DFT results

According to RS-DDH, Nb3TeBr7 (space group P3m1) (fixed Nb3TeI7 cell) has a computed bandgap energy of 1.71 eV.

At the HLE17 level, C4H4O2 (space group P21) shows a computed bandgap energy of 4.09 eV.